LaAlNb2O8 (space group C2) by PBE → electron effective mass 2.54 m_0
cubic CdS (space group F-43m) by PBE → electron effective mass 0.12 m_0; vs lab value: CdS (phase not stated): electron mass 0.21 m_e (averaged effective mass)
BiSc2AlO6 (space group R3) by PBE → electron effective mass 0.90 m_0
Mg2ZnO3 (space group P-3m1), uniaxially strained by -0.8% along [1-100] by PBE → electron effective mass 0.30 m_0
wurtzite AlN, uniaxially strained by -1.6% along [11-20] by PBEsol → electron effective mass 0.30 m_0
In2Si2O7 (space group C2/m), +2.25% biaxial strain in the (100) plane, other dimensions held by PBE+D3(BJ) → electron effective mass 0.32 m_0
SeS2 (space group C2), at 1 gigapascals by revPBE+D3(BJ) (remark: doubtful) → electron effective mass 0.29 m_0
Ag3AsO3 (space group R3c), (0001) plane strained biaxially by -1% by AM05 → electron effective mass 1.09 m_0